Simulation summary

Task: estimate the ωB97M-V//ωB97X-D3(BJ) result for gaseous Si(CF3)Cl (name: chloro(trifluoromethyl)silicon).
Answer: hole-orbital weight outside the occupied free-atom shells (vertical ionization) 5 % and root-mean-square orbital radius r_rms of the electron removed by vertical ionization 1.8 angstrom

Task: estimate the ωB97M-V//ωB97X-D3(BJ) result for gaseous Si(NMe2)2(OiPr) (name: bis(dimethylamido)(isopropoxo)silicon).
Answer: hole-orbital weight outside the occupied free-atom shells (vertical ionization) 5 % and root-mean-square orbital radius r_rms of the electron removed by vertical ionization 1.8 angstrom